{"formula": "monoclinic HfO2", "sg": "P21/c", "case": "interstitial F, charge -1", "xc": "DFT (PBEsol)", "distance from F to Hf (the nearest Hf) [Å]": 2.12, "stretching force constant between F and Hf (the nearest Hf) [eV/Å²]": 5.5, "distance from F to Hf (the 2nd nearest Hf) [Å]": 2.21, "stretching force constant between F and Hf (the 2nd nearest Hf) [eV/Å²]": 2.4, "distance from F to O (the nearest O) [Å]": 2.24, "stretching force constant between F and O (the nearest O) [eV/Å²]": 7.4}